Calculated properties

| Compound | Symmetry | Theory | Result | observed |
|---|---|---|---|---|
| Ru₂RbP₂ | I4/mmm, No. 139 | r2SCAN+rVV10 | density 5.54 g/cm³; energy above competing phases -76 meV/atom; cohesive energy 4.97 eV/atom; states at Fermi level 0.45 per eV per atom | - |
| GaBaSi | P6₃/mmc, No. 194 | r2SCAN+rVV10 | density 4.94 g/cm³; energy above competing phases -14 meV/atom; cohesive energy 3.94 eV/atom; states at Fermi level 0.40 per eV per atom | - |
| CuNaH₃ | Pm3̄m, No. 221 | DFT (r2SCAN) | density 3.58 g/cm³; cohesive energy 2.48 eV/atom; states at Fermi level 0.111 per eV per atom | - |
| rock salt cesium chloride | - | DFT (r2SCAN) | density 3.25 g/cm³; cohesive energy 3.23 eV/atom | density = 3.23 g/cm³ (halite type, high-temperature phase); CsCl (Pm-3m): cohesive energy = 648 kJ/mol, or 3.36 eV per atom (heats of formation) |
| CaSiN2 | I-42d | DFT-PBEsol | density 3.36 g/cm³ | - |
| beryllium titanate (BeTiO₃) | Amm2, No. 38 | DFT (r2SCAN) | density 2.97 g/cm³; energy above competing phases 103 meV/atom; cohesive energy 6.48 eV/atom | - |
| NaBeBN2 | Fmmm | DFT (r2SCAN) | density 2.32 g/cm³; energy above competing phases 3 meV/atom; cohesive energy 5.16 eV/atom | - |
| Ba₂H₂ICl | P4mm, No. 99 | r2SCAN+rVV10 | density 4.56 g/cm³; energy above competing phases 29 meV/atom; cohesive energy 3.63 eV/atom | - |